First-principles data

Ni₅CuSb₂ (Amm2) by DFT-PBE -> average volume per atom 13.3 Å³ per atom
IrCo₃ (Cmc2₁), (001)-plane biaxial strain: -0.8% by DFT-PBE -> lattice parameter a 8.225 Å, lattice parameter b 5.093 Å, c 4.519 Å, ρ_calc 12.95 g/cm^3, average nearest-neighbour interatomic distance 2.510 Å, shortest Co–neighbor distance in the first coordination shell 2.507 Å
PtPdNi₂ (C2/m) by DFT-PBEsol -> lattice parameter a 8.488 Å, lattice parameter b 2.667 Å, c 4.622 Å, ρ_calc 13.52 g/cm^3, average nearest-neighbour interatomic distance 2.583 Å, conventional-cell β 100.4 degrees
In2GaP2Sb (P3m1) by DFT (LDA) -> G_H 33.83 GPa, Young's modulus (Voigt–Reuss–Hill average) 86.50 GPa, elastic constant C11 117.3 GPa, elastic constant C12 43.08 GPa, elastic constant C13 34.67 GPa, elastic constant C33 125.8 GPa